Computed values

Y2NiCuC (P4/mmm), neutral Cu vacancy, 30-atom cell, from the pure elements | PET-OMat-S (machine-learned potential) | formation energy 0.45 eV
MnFeHfSi₂ (I-4m2, #119), neutral carbon in an interstitial position (Cᵢ), 25 atoms per supercell | r2SCAN | largest displacement magnitude among host-lattice atoms 0.079 Å
CoPdNiSi₆ (P3m1, #156), neutral palladium-on-nickel antisite defect (Pd_Ni), 36 atoms per supercell | vdW-DF3-opt2 | average DOS within approximately ±0.4 eV of the Fermi level 0.203 states/eV per atom
CoPd2 (I4/mmm), neutral Pd vacancy, 27-atom cell | r2SCAN | average DOS within approximately ±0.4 eV of the Fermi level 0.748 states/eV per atom | spin polarization ratio near the Fermi energy -62.10 % | total magnetization of the cell 24.31 μ_B | largest local magnetic moment (spin contribution) 2.276 μ_B
Ba₃NiRu₂Ir₃As₆ (F222, #22) | PET-OMat-S (machine-learned potential) | cell volume per atom 21.7 Å^3/atom
HfTiZr2O2 (Pm) | r2SCAN | density ρ 8.173 g/cc | average distance from each atom to its closest neighbor 2.245 Å | average distance from Hf to its 3 nearest neighbors 2.267 Å | average distance from Ti to its 3 nearest neighbors 2.201 Å
Au₆Ag (P4/mmm, #123) | rev-vdW-DF2 | average DOS within approximately ±0.4 eV of the Fermi level 0.253 states/eV per atom
Pd₄Cu₅ (I4/mmm, #139), (110) surface plane, 22.6 Å thick film | r²SCAN+rVV10 | work function 4.86 eV
ordered In₀.₅Ga₀.₅Se (P4/mmm, #123) | AM05 | average DOS within approximately ±0.4 eV of the Fermi level 0.379 states/eV per atom
TiWO₄ (Pnc2, #30) | OFR2 | average DOS within approximately ±0.4 eV of the Fermi level 0.660 states/eV per atom
FeIr₄Al₃ (P4/mmm, #123), neutral missing aluminum atom (v_Al) (site 3 of 3), 32 atoms per supercell | HSE06 | average DOS within approximately ±0.4 eV of the Fermi level 0.122 states/eV per atom | spin polarization ratio near the Fermi energy 28.40 % | total magnetization of the cell 17.99 μ_B | largest local magnetic moment (spin contribution) 3.695 μ_B
Ag₃SbSe₃ (R-3, #148), phosphorus replacing antimony (P_Sb), sublattice concentration 1/4 | r2SCAN | substitution energy 1.25 eV
layered LiRhO₂, (11-20) surface plane, 4.6 Å thick film | vdW-DF2 (remark: doubtful: it includes the strain energy of another functional's geometry) | surface energy σ 2.01 J m-2
WZ GaAs, Br substituting for As, 1 in 24 | r2SCAN (remark: doubtful) | substitution energy 2.13 eV
La₂Cu₂GeSn (P-6m2, #187), (11-20) surface plane, 8.8 Å thick film | PBEsol | surface energy σ 1.29 J m-2
HfTi2N3 (P4/nmm), S substituting for N (next to 6 Ti), 1 in 24 | r²SCAN+rVV10 | average DOS within approximately ±0.4 eV of the Fermi level 0.379 states/eV per atom
K₂Te₃ (potassium tritelluride) (Pnma, #62), barium replacing potassium (Ba_K), sublattice concentration 1/16 | r2SCAN | substitution energy -1.46 eV
Ba₂Zn (I4/mmm, #139), (110) surface plane, 5.7 Å thick film | r2SCAN | average distance from each atom to its closest neighbor 3.302 Å | slab thickness between the outermost nuclei 3.064 Å | separation of the closest pair of atoms 3.302 Å
V3C (Cmcm), Cr substituting for V (15-fold site), 1 in 18 | SOGGA11 | average DOS within approximately ±0.4 eV of the Fermi level 0.588 states/eV per atom
PdTe (palladium monotelluride) (R3m, #160), (11-20) surface plane, 11.0 Å thick film | vdW-DF-cx (remark: doubtful: it includes the strain energy of another functional's geometry) | surface energy σ 0.71 J m-2
Pd5In2Ge (Pbam), (100) surface, 5.6 Å film | rev-vdW-DF2 | work function 4.68 eV
Pd5ZnSe (P4/mmm), Ag substituting for Pd (12-fold site), 1 in 20 | r2SCAN | average DOS within approximately ±0.4 eV of the Fermi level 0.317 states/eV per atom
CaAl₂O₄ (monocalcium aluminate) (P2₁/m, #11), (010) surface plane, 9.4 Å thick film | revTPSS | E_vac − E_CBM 1.16 eV
SrGaAlS₄ (P4/nbm, #125) | rev-vdW-DF2 | formation enthalpy -1.47 eV per atom